First-principles data

## Al2S3 (space group C2/m, #12), in the Ga2S3 lattice
GLLB-SC results
theoretical band-gap energy: 4.24 eV
experiment: unstrained Al2S3 (P61): band gap 4.1 eV

## HfWSe2Te2 (space group P-6m2, #187)
SOGGA results
theoretical band-gap energy: 0.00 eV